DFT results

With DFT (r2SCAN), we obtain for Ta2CN (space group No. 123) a mass per unit volume of 14.84 g/cc, an energy above the lowest-energy combination of other phases of 177 meV atom⁻¹, a cohesive energy of 7.89 eV atom⁻¹ and a DOS at the Fermi level of 0.36 per eV per atom.

Calculations on Sr4PtO6 (space group No. 167) with DFT (r2SCAN) yield a mass per unit volume of 6.52 g/cc, an energy above the lowest-energy combination of other phases of -83 meV atom⁻¹ and a cohesive energy of 5.21 eV atom⁻¹.

With r2SCAN+rVV10, we obtain for CsCuTe (space group No. 198) a mass per unit volume of 5.61 g/cc and a cohesive energy of 3.12 eV atom⁻¹.

Calculations on ThCr2Si2-type SrCo2Si2 with DFT (PBEsol) yield a mass per unit volume of 5.46 g/cc and a DOS at the Fermi level of 0.38 per eV per atom.

Calculations on GeSi2O6 (space group No. 145) with DFT (r2SCAN) yield a mass per unit volume of 3.20 g/cc, an energy above the lowest-energy combination of other phases of 28 meV atom⁻¹ and a cohesive energy of 5.95 eV atom⁻¹.

Calculations on RbRu2O6 (space group No. 227) with DFT (r2SCAN) yield a mass per unit volume of 4.98 g/cc, an energy above the lowest-energy combination of other phases of 23 meV atom⁻¹, a cohesive energy of 4.57 eV atom⁻¹ and a DOS at the Fermi level of 0.33 per eV per atom.

With r2SCAN+rVV10, we obtain for Sc3AlTe4Se2 (space group I41/amd) a mass per unit volume of 4.90 g/cc, an energy above the lowest-energy combination of other phases of 57 meV atom⁻¹ and a cohesive energy of 4.50 eV atom⁻¹.

Calculations on MgZrN2 (space group No. 141) with DFT (r2SCAN) yield a mass per unit volume of 5.22 g/cc, an energy above the lowest-energy combination of other phases of -111 meV atom⁻¹ and a cohesive energy of 5.85 eV atom⁻¹.

Calculations on LiBi7Ni3SeO24 (space group No. 3) with r2SCAN+U yield a mass per unit volume of 7.96 g/cc and an energy above the lowest-energy combination of other phases of 87 meV atom⁻¹.

With r2SCAN+rVV10, we obtain for TlNbF8 (space group No. 2) a mass per unit volume of 4.38 g/cc, an energy above the lowest-energy combination of other phases of 49 meV atom⁻¹ and a cohesive energy of 4.41 eV atom⁻¹.

With r2SCAN+U, we obtain for mercury(II) molybdate (space group No. 15) a mass per unit volume of 7.24 g/cc and an energy above the lowest-energy combination of other phases of -61 meV atom⁻¹.

With r2SCAN+rVV10, we obtain for K16Zn8OTe15 (space group Pmn21) a mass per unit volume of 3.80 g/cc, an energy above the lowest-energy combination of other phases of 29 meV atom⁻¹ and a cohesive energy of 2.76 eV atom⁻¹.

Calculations on K2BiNbO6 (space group No. 146) with DFT (r2SCAN) yield a mass per unit volume of 4.87 g/cc, an energy above the lowest-energy combination of other phases of 55 meV atom⁻¹ and a cohesive energy of 4.72 eV atom⁻¹.

In experiments on MoAlB (Cmcm), the density is 6.373 g/cm³. Calculations on MoAlB MAB phase (space group Cmcm) with r2SCAN+rVV10 yield a mass per unit volume of 6.43 g/cc, an energy above the lowest-energy combination of other phases of -44 meV atom⁻¹, a cohesive energy of 5.83 eV atom⁻¹ and a DOS at the Fermi level of 0.22 per eV per atom.

Calculations on Cu4GeS2F4 (space group No. 128) with r2SCAN+rVV10 yield a mass per unit volume of 4.01 g/cc and a cohesive energy of 3.85 eV atom⁻¹.

With r2SCAN+rVV10, we obtain for potassium trichlorostannate (space group No. 19) a mass per unit volume of 3.09 g/cc, an energy above the lowest-energy combination of other phases of -3 meV atom⁻¹ and a cohesive energy of 3.34 eV atom⁻¹.

Calculations on K5Nb12O32 (space group No. 10) with DFT (r2SCAN) yield a mass per unit volume of 4.09 g/cc, an energy above the lowest-energy combination of other phases of 16 meV atom⁻¹, a cohesive energy of 6.34 eV atom⁻¹ and a DOS at the Fermi level of 0.10 per eV per atom.

Calculations on Ba2IrO4 (space group No. 15) with DFT (r2SCAN) yield a mass per unit volume of 7.83 g/cc, an energy above the lowest-energy combination of other phases of 5 meV atom⁻¹, a cohesive energy of 5.36 eV atom⁻¹ and a DOS at the Fermi level of 0.31 per eV per atom.

With hybrid DFT (HSE06), we obtain for Zn15Pb2Ge15As32 (space group No. 81) (no spin) a mass per unit volume of 5.36 g/cc.

Calculations on Pb2Mn5O12 (space group C2/m) with r2SCAN+U+rVV10 yield a mass per unit volume of 5.89 g/cc and an energy above the lowest-energy combination of other phases of 9 meV atom⁻¹.

Calculations on CsNi20N4 (space group Cmmm) with DFT (r2SCAN) yield a mass per unit volume of 7.82 g/cc, an energy above the lowest-energy combination of other phases of 100 meV atom⁻¹, a cohesive energy of 4.45 eV atom⁻¹ and a DOS at the Fermi level of 0.94 per eV per atom.

Calculations on Ga(OH)2F (space group P21/c) with vdW-DF3-opt2 yield a mass per unit volume of 3.77 g/cc and an energy above the lowest-energy combination of other phases of 30 meV atom⁻¹.

With DFT (r2SCAN), we obtain for LiMgIn37CrN40 (space group No. 6) a mass per unit volume of 6.58 g/cc and a cohesive energy of 3.70 eV atom⁻¹.

Calculations on NaY2S3 (space group No. 71) with DFT (r2SCAN) yield a mass per unit volume of 3.81 g/cc, an energy above the lowest-energy combination of other phases of 10 meV atom⁻¹, a cohesive energy of 5.21 eV atom⁻¹ and a DOS at the Fermi level of 0.28 per eV per atom.